tetragonal CoPtNi2Al4 (I4mm) by r²SCAN (remark: without LO-TO splitting) → highest Γ-point phonon frequency 370 cm⁻¹
Ba4Sb2S (I4/mmm) by PET-MAD-S 1.6 (machine-learned potential) (remark: without LO-TO splitting) → highest Γ-point phonon frequency 286 cm⁻¹
hexagonal NaBeAs (P6_3/mmc) by r²SCAN (remark: without LO-TO splitting) → highest Γ-point phonon frequency 582 cm⁻¹
Ru4Au5 (I4/mmm) by SevenNet-l3i5 (machine-learned potential) (remark: without LO-TO splitting) → highest Γ-point phonon frequency 263 cm⁻¹
tetragonal ordered ZnS0.25Se0.25Te0.5 (P-4m2) by Stillinger-Weber (force field) (remark: without LO-TO splitting) → highest Γ-point phonon frequency 418 cm⁻¹
trigonal Ba3Fe2PbO9 (P-3m1) by PET-OMat-S (machine-learned potential) (remark: without LO-TO splitting) → highest Γ-point phonon frequency 582 cm⁻¹
tetragonal Zr2FeIn (P4/mmm) by PET-OMat-S (machine-learned potential) (remark: without LO-TO splitting) → highest Γ-point phonon frequency 205 cm⁻¹
hexagonal LaSeF (P6_3/mmc), (0001) biaxial strain, ε = -1% by GGA-PBEsol (remark: without LO-TO splitting) → highest Γ-point phonon frequency 326 cm⁻¹
Cs2PuCl6 (P-3m1) by GGA-PBEsol (remark: without LO-TO splitting) → highest Γ-point phonon frequency 290 cm⁻¹
orthorhombic Al5Sc3 (Cmmm) by r²SCAN (remark: without LO-TO splitting) → highest Γ-point phonon frequency 325 cm⁻¹
tetragonal La3Cu2 (I4/mmm) by HSE (remark: without LO-TO splitting) → highest Γ-point phonon frequency 111 cm⁻¹
trigonal Na2Li4UO6 (P-3m1) by MACE-MPA-0 (machine-learned potential) (remark: without LO-TO splitting) → highest Γ-point phonon frequency 715 cm⁻¹
monoclinic ordered Zr2Te2.5S0.5 (C2/m) by PET-OMAD-S (machine-learned potential) (remark: without LO-TO splitting) → highest Γ-point phonon frequency 429 cm⁻¹
Sr2Zr3O8 (C2/m) by SevenNet-0+D3(BJ) (machine-learned potential) (remark: without LO-TO splitting) → highest Γ-point phonon frequency 611 cm⁻¹
tetragonal ScPt5P (P4/mmm) by GGA-PBEsol (remark: without LO-TO splitting) → highest Γ-point phonon frequency 355 cm⁻¹
LaYNi4Si4 (Cmmm) by GGA-PBEsol (remark: without LO-TO splitting) → highest Γ-point phonon frequency 363 cm⁻¹
monoclinic BiAsSb2S3Te3 (Pm) by PET-MAD-S 1.6+D3(BJ) (machine-learned potential) (remark: without LO-TO splitting) → highest Γ-point phonon frequency 266 cm⁻¹
cubic LiMnAu2 (Fm-3m) by SevenNet-l3i5 (machine-learned potential) (remark: without LO-TO splitting) → highest Γ-point phonon frequency 375 cm⁻¹
rhombohedral Ga5NP2As2 (R3m) by PET-OMAD-S (machine-learned potential) (remark: without LO-TO splitting) → highest Γ-point phonon frequency 572 cm⁻¹
cubic CdNi3O4 (Pm-3n) by CHGNet 0.3.0 (machine-learned potential) (remark: without LO-TO splitting) → highest Γ-point phonon frequency 474 cm⁻¹
C15 CaRh2 by r²SCAN (remark: without LO-TO splitting) → highest Γ-point phonon frequency 260 cm⁻¹
monoclinic C18H10I2N2 (P2_1/c) by rVV10 (remark: without LO-TO splitting) → highest Γ-point phonon frequency 3449 cm⁻¹
trigonal ordered Zn0.875Mg0.125Se0.875Te0.125 (P3m1) by PET-OMAD-S (machine-learned potential) (remark: without LO-TO splitting) → highest Γ-point phonon frequency 320 cm⁻¹
tetragonal Ca2Au4AgSn3 (P-4m2) by PET-OMat-S (machine-learned potential) (remark: without LO-TO splitting) → highest Γ-point phonon frequency 184 cm⁻¹